Computed values

Calculations on a nitrogen substitutional on oxygen adjacent to an yttrium substitutional on hafnium in ordered Hf0.5Zr0.5O2 (space group No. 7) (polar orthorhombic phase, Hf and Zr in alternate (001) planes, charge +3, spin 1/2, on the O site with 2 Hf and 1 Zr at a mean 2.11 Å, about C1 symmetry, nucleus: N with 2 O at 1.33 to 1.35 Å, 2 Zr at 2.26 to 2.74 Å and 1 Y at 2.34 Å, part of the defect and with the most spin) with DD-PBE0 on HSE06 geometries yield a ¹⁴N isotropic hyperfine coupling constant of 27.7 MHz, a dipolar hyperfine coupling T of ¹⁴N (A∥ = A_iso + 2T) of 33.5 MHz, an e²Qq/h (¹⁴N) of 4.81 MHz and a ∫(ρ↑ − ρ↓) dV over the atom's Voronoi cell of 0.535 electrons.
Calculations on an In atom (bonded to 6 O; 3.99 Å from the defect) at an O vacancy (charge +2; the missing O was bonded to 3 Ga; nearest metals Ga at 1.7 Å, Ga at 2.1 Å, Ga at 2.2 Å, Ga at 2.5 Å and Ga at 3.3 Å) in amorphous In-Ga oxide (In:Ga = 1:5) with r2SCAN meta-GGA (remark: not checked against measurements; a learned potential made the glass; without the cell's charged background, about 0.2 eV higher per unit of positive charge; with the core hole its sign may differ) yield an initial-state contribution to the In 1s binding energy shift from the average over In atoms in the defect-free film of -0.58 eV and an initial-state chemical shift of the In 1s XPS binding energy from the same atom's defect-free value of 0.00 eV.